DFT results

An O atom (bonded to 2 In and 1 Ga; 3.20 Å from the defect) at interstitial H (charge +1; as a hydroxyl; nearest metals Ga at 2.5 Å, In at 2.9 Å, In at 2.9 Å, Ga at 3.0 Å and Ga at 3.2 Å) in indium gallium oxide (amorphous, 1 In per 2 Ga) was studied in DFT (r2SCAN) (remark: such values missed their lab check; a learned potential made the glass; the structure isn't a minimum in HSE06), where its quadrupole coupling C_Q of ¹⁷O equals 5.70 MHz and its field-gradient asymmetry η equals 0.07.

Within HSE06 on r²SCAN geometries, an O atom (bonded to 2 In, 1 Ga and 1 Zn; 3.24 Å from the defect) at interstitial H (charge -1; as a hydroxyl; nearest metals In at 2.5 Å, In at 2.6 Å, In at 2.7 Å, In at 2.7 Å and In at 3.0 Å) in In-Ga-Zn oxide (amorphous, 10:1:1 metal atomic ratio) (remark: such values missed their lab check; a learned potential made the glass; it may ionize in a larger cell; metals trap two of the electrons, and in HSE06 such forms are almost never as stable as charge +1; includes a lasting rearrangement of the glass) is found to have a quadrupole coupling C_Q of ¹⁷O of -1.16 MHz.

Within DFT (r2SCAN), an O atom (bonded to 3 In; 3.25 Å from the defect) at interstitial H (charge +1; as a hydroxyl; nearest metals In at 2.5 Å, Ga at 2.5 Å, Zn at 2.9 Å, In at 2.9 Å and In at 3.1 Å) in In-Ga-Zn oxide (amorphous, 5:1:3 metal atomic ratio) (remark: such values missed their lab check; a learned potential made the glass; includes a lasting rearrangement of the glass) is found to have a quadrupole coupling C_Q of ¹⁷O of 4.41 MHz and a field-gradient asymmetry η of 0.32.

Within HSE06 on r²SCAN geometries, an O atom (of a hydroxyl; neighbours In at 2.14 Å (which has 5 O), In at 2.18 Å (6 O), In at 2.59 Å (6 O); H at 1.003 Å; 1.0 Å from the defect) at interstitial H (charge -1; as a hydroxyl; nearest metals In at 2.6 Å, In at 2.6 Å, In at 2.6 Å, Ga at 2.7 Å and Zn at 2.9 Å) in In-Ga-Zn oxide (amorphous, 5:1:6 metal atomic ratio) (remark: such values missed their lab check; a learned potential made the glass; it may ionize in a larger cell; metals trap two of the electrons, and in HSE06 such forms are almost never as stable as charge +1; includes a lasting rearrangement of the glass; the sign means little, as η is near 1) is found to have a quadrupole coupling C_Q of ¹⁷O of -3.75 MHz and a field-gradient asymmetry η of 0.98.

An O atom (bonded to 2 Ga and 2 Zn; to 2 Ga and 1 Zn without the defect; 2.57 Å from the defect) at an O vacancy (charge +2; the missing O was bonded to 2 Ga and 1 Zn; nearest metals Ga at 2.0 Å, Ga at 2.3 Å, Zn at 2.5 Å, Ga at 3.1 Å and Ga at 3.4 Å) in amorphous Ga-Zn oxide (Ga:Zn = 2:1) was studied in HSE06 on r²SCAN geometries (remark: such values missed their lab check; a learned potential made the glass; includes a lasting rearrangement of the glass; the sign means little, as η is near 1), where its quadrupole coupling C_Q of ¹⁷O equals 2.94 MHz.

Within HSE06 on r²SCAN geometries, an O atom (bonded to 2 In, 1 Ga and 1 Zn; 2.82 Å from the defect) at an O vacancy holding one H (charge -1; as H on metal; the missing O was bonded to 1 In, 1 Ga and 1 Zn; nearest metals Zn at 1.7 Å, In at 1.9 Å, Ga at 2.3 Å, Ga at 2.6 Å and Ga at 3.1 Å) in amorphous InGaZnO<sub>4</sub> (a-InGaZnO<sub>4</sub>) (remark: such values missed their lab check; a learned potential made the glass; it may ionize in a larger cell; metals trap two of the electrons, and in HSE06 such forms are almost never as stable as charge +1) is found to have a quadrupole coupling C_Q of ¹⁷O of 3.77 MHz.

Within HSE06 on r²SCAN geometries, an O atom (bonded to 3 In at 2.09 to 2.19 Å) in In-Ga-Zn oxide (amorphous, 3:1:1 metal atomic ratio) (melt-quench model no. 6, without defects) (remark: such values missed their lab check; a learned potential made the glass) is found to have a quadrupole coupling C_Q of ¹⁷O of 4.48 MHz.

Within DFT (r2SCAN), an O atom (bonded to 4 Zn; 3.45 Å from the defect) at an O vacancy (charge +2; the missing O was bonded to 1 In and 3 Zn; nearest metals Zn at 1.6 Å, Zn at 2.2 Å, Zn at 2.2 Å, In at 3.2 Å and In at 3.3 Å) in indium zinc oxide (amorphous, 1 In per 2 Zn) (remark: such values missed their lab check; a learned potential made the glass; includes a lasting rearrangement of the glass) is found to have a quadrupole coupling C_Q of ¹⁷O of -1.71 MHz and a field-gradient asymmetry η of 0.67.

Within DFT (r2SCAN), an O atom (bonded to 4 In; 3.38 Å from the defect) at an O vacancy (charge +2; the missing O was bonded to 4 In; nearest metals In at 2.1 Å, In at 2.3 Å, In at 2.6 Å, In at 2.7 Å and In at 3.3 Å) in amorphous In2O3 (remark: such values missed their lab check; a learned potential made the glass; the sign means little, as η is near 1) is found to have a quadrupole coupling C_Q of ¹⁷O of -1.12 MHz and a field-gradient asymmetry η of 0.98.

Within HSE06 on r²SCAN geometries, an O atom (bonded to 2 In and 2 Zn at 1.94 to 2.24 Å) in In-Ga-Zn oxide (amorphous, 2:1:2 metal atomic ratio) (melt-quench model no. 7, without defects) (remark: such values missed their lab check; a learned potential made the glass) is found to have a quadrupole coupling C_Q of ¹⁷O of 2.25 MHz.

Within HSE06 on r²SCAN geometries, an O atom (neighbours Ga at 1.86 Å (which has 4 O), Ga at 1.93 Å (4 O), Ga at 1.97 Å (4 O); 1.86 Å from the defect) at an O vacancy (charge +2; the missing O was bonded to 2 Ga and 1 Zn; nearest metals Ga at 2.0 Å, Ga at 2.4 Å, Zn at 2.7 Å, Ga at 3.5 Å and Ga at 3.7 Å) in gallium zinc oxide (amorphous, 1 Ga per 1 Zn) (remark: such values missed their lab check; a learned potential made the glass) is found to have a quadrupole coupling C_Q of ¹⁷O of 6.20 MHz and a field-gradient asymmetry η of 0.09.

Within LAK on r²SCAN geometries, an O atom (bonded to 1 In, 1 Ga and 1 Zn; 3.65 Å from the defect) at an O vacancy holding one H (charge -1; as H on metal; the missing O was bonded to 2 In and 2 Zn; nearest metals In at 1.7 Å, In at 2.1 Å, Zn at 2.3 Å, Zn at 2.3 Å and In at 3.2 Å) in amorphous In-Ga-Zn oxide (In:Ga:Zn = 4:2:3) (remark: such values missed their lab check; a learned potential made the glass; metals trap two of the electrons, and in HSE06 such forms are almost never as stable as charge +1) is found to have a quadrupole coupling C_Q of ¹⁷O of 3.60 MHz.